MoNi3 [P63/mmc]; BLYP (remark: doubtful: it includes the strain energy of another functional's geometry); heat of formation 0.0 eV per atom
Sc3VO4Cl4 [Fmm2]; HSE06+D3(BJ) (remark: doubtful: it includes the strain energy of another functional's geometry); heat of formation -3.0 eV per atom
Be2CdZnTe4 [P3m1]; DFT-r2SCAN; heat of formation -0.4 eV per atom
KPd2P2 [I4/mmm]; rVV10; heat of formation -0.4 eV per atom
KLu2NbO6 [C2/m]; DFT-HSE06; heat of formation -3.1 eV per atom
InAl2B2As5 [Imm2]; DFT-HSE06; heat of formation -0.2 eV per atom
Al6Sn5 [R-3c]; MACE-MPA-0 (machine-learned potential); heat of formation 0.2 eV per atom
ScZn2Ga [P4/mmm]; optB86b-vdW; heat of formation -0.4 eV per atom
CsHg2GaSe4 [I222]; TM; heat of formation -0.6 eV per atom
ScRuZn2 [I4/mmm]; revTPSS (remark: doubtful: it includes the strain energy of another functional's geometry); heat of formation -0.4 eV per atom
PbZn3Se3Te [P3m1]; DFT-r2SCAN; heat of formation -0.6 eV per atom
PtAlPb [F-43m]; RPA@r²SCAN; heat of formation -0.4 eV per atom
AuAgCuZn [F-43m]; SCAN+rVV10 (remark: doubtful: it includes the strain energy of another functional's geometry); heat of formation -0.1 eV per atom
WNbGeSi3 [P4/mmm]; DFT-r2SCAN; heat of formation -0.3 eV per atom
BeCdZn2Te4 [Cm]; DFT (LDA) (remark: doubtful: it includes the strain energy of another functional's geometry); heat of formation -0.3 eV per atom
ordered Hf0.5Zr1.5SnN [P3m1]; MACE-MPA-0 (machine-learned potential); heat of formation -1.1 eV per atom
KBa2PO [P4/mmm]; MACE-MPA-0 (machine-learned potential); heat of formation -1.3 eV per atom
TiMo2Si2C5 [P3m1]; DFT-r2SCAN; heat of formation 0.0 eV per atom
CoMn3B2 [Fmm2]; DFT-HSE06 (remark: doubtful); heat of formation 0.0 eV per atom
ordered Ca0.5Sr1.5Zn [P4mm]; BEEF-vdW; heat of formation -0.2 eV per atom
Hf3SiC [Pm-3m]; DFT-r2SCAN; heat of formation -0.4 eV per atom
ordered Cs1.5Rb0.5NaP [P3m1]; DFT-PBEsol; heat of formation -0.3 eV per atom
BaCa2S3 [P-3m1]; RPA@r²SCAN; heat of formation -2.5 eV per atom
CaAl2Se4 [Cccm]; DFT (LDA) (remark: doubtful: it includes the strain energy of another functional's geometry); heat of formation -1.2 eV per atom
Ti5V3 [P4/mmm]; r²SCAN+SOC; heat of formation 0.1 eV per atom
InHfSb [P4/nmm]; DFT-PBEsol; heat of formation -0.3 eV per atom
AuAs [I4/mmm]; DFT-HSE06 (remark: doubtful: it includes the strain energy of another functional's geometry); heat of formation 0.1 eV per atom
ordered WGe0.2Si0.8 [P4/mmm]; DFT (LDA) (remark: doubtful: it includes the strain energy of another functional's geometry); heat of formation 0.1 eV per atom
Sc3Cu2Sn3 [P-62m]; DFT-HSE06 (remark: doubtful: it includes the strain energy of another functional's geometry); heat of formation -0.5 eV per atom
CsNaHgS2 [I-4m2]; DFT-HSE06; heat of formation -0.9 eV per atom
InAl3AsSb3 [Pm]; DFT-PBEsol; heat of formation -0.1 eV per atom
ScNb2B4 [Immm]; PET-OMAD-S (machine-learned potential); heat of formation -0.9 eV per atom